First-principles data

Task: estimate the r2SCAN + spin-orbit coupling result for conduction electrons in ZnSnAs2 (P-4m2) (remark: The undoped crystal's own electrons and holes change the coefficient by 10 μV/K or more up to 10¹⁸ per cm³ at 600 K and up to 10¹⁹ at 900 K, and the second set's often at heavier doping and lower temperature too. Those values hang on the gap, and on giving electrons and holes the same relaxation time. r2SCAN usually makes a gap too narrow. HSE06 gives these bands a gap of 0.42 eV).
Answer: Seebeck coefficient at 600 K (doping 1e+18 per cm³) -171 μV/K, Seebeck coefficient at 600 K (doping 1e+19 per cm³) -181 μV/K and Seebeck coefficient at 600 K (doping 1e+20 per cm³) -81 μV/K

Task: estimate the HSE06 + spin-orbit coupling result for conduction electrons in Ba2Sc2(B2O5)(BO3)2 (C2/c).
Answer: Seebeck coefficient at 600 K (doping 1e+18 per cm³) -682 μV/K, Seebeck coefficient at 600 K (doping 1e+19 per cm³) -483 μV/K, Seebeck coefficient at 600 K (doping 1e+20 per cm³) -285 μV/K and Seebeck coefficient at 600 K (doping 1e+21 per cm³) -80 μV/K

Q: What does r2SCAN + spin-orbit coupling give for holes in the valence band of PbZrO3 (Cm)?
A: The Seebeck coefficient at 600 K (doping 1e+18 per cm³) is 643 μV/K, the Seebeck coefficient at 600 K (doping 1e+19 per cm³) is 446 μV/K, the Seebeck coefficient at 600 K (doping 1e+20 per cm³) is 260 μV/K and the Seebeck coefficient at 600 K (doping 1e+21 per cm³) is 116 μV/K.

Task: estimate the HSE06 + spin-orbit coupling result for holes in Y3ONS2 (C2/m).
Answer: Seebeck coefficient at 600 K (doping 1e+18 per cm³) 635 μV/K, Seebeck coefficient at 600 K (doping 1e+19 per cm³) 437 μV/K, Seebeck coefficient at 600 K (doping 1e+20 per cm³) 244 μV/K and Seebeck coefficient at 600 K (doping 1e+21 per cm³) 93 μV/K

Q: What does r2SCAN + spin-orbit coupling give for conduction electrons in SrMg2Sb2 (P-3m1)?
A: The Seebeck coefficient at 600 K (doping 1e+18 per cm³) is -604 μV/K, the Seebeck coefficient at 600 K (doping 1e+19 per cm³) is -406 μV/K, the Seebeck coefficient at 600 K (doping 1e+20 per cm³) is -216 μV/K and the Seebeck coefficient at 600 K (doping 1e+21 per cm³) is -66 μV/K.

Task: estimate the HSE06 + spin-orbit coupling result for holes in the valence band of BiSb3Te6 (R-3m).
Answer: Seebeck coefficient at 600 K (doping 1e+18 per cm³) 68 μV/K, Seebeck coefficient at 600 K (doping 1e+19 per cm³) 201 μV/K, Seebeck coefficient at 600 K (doping 1e+20 per cm³) 176 μV/K and Seebeck coefficient at 600 K (doping 1e+21 per cm³) 46 μV/K

Q: What does r2SCAN + spin-orbit coupling give for conduction electrons in BiGaZrO5 (C2/c)?
A: The Seebeck coefficient at 600 K (doping 1e+18 per cm³) is -698 μV/K, the Seebeck coefficient at 600 K (doping 1e+19 per cm³) is -500 μV/K, the Seebeck coefficient at 600 K (doping 1e+20 per cm³) is -304 μV/K and the Seebeck coefficient at 600 K (doping 1e+21 per cm³) is -124 μV/K.

Q: What does HSE06 + spin-orbit coupling give for holes in Y2AgP2O (C2/m)?
A: The Seebeck coefficient at 600 K (doping 1e+18 per cm³) is 96 μV/K, the Seebeck coefficient at 600 K (doping 1e+19 per cm³) is 346 μV/K, the Seebeck coefficient at 600 K (doping 1e+20 per cm³) is 197 μV/K and the Seebeck coefficient at 600 K (doping 1e+21 per cm³) is 59 μV/K.